Calculations on orthorhombic Al4GaN4As [Imm2] with PBEsol yield a computed energy gap of 0.00 eV.